DFT results

According to HSE06, B on Hf's site in monoclinic HfO2 [P21/c] (charge 0, spin 1/2, about C1 symmetry, nucleus: O with 3 Hf at 2.08 to 2.19 Å and 1 O at 2.19 Å, 2.19 Å from the atom with the most spin) has a p-orbital spin population in the atom's PAW sphere of 0.266 electrons.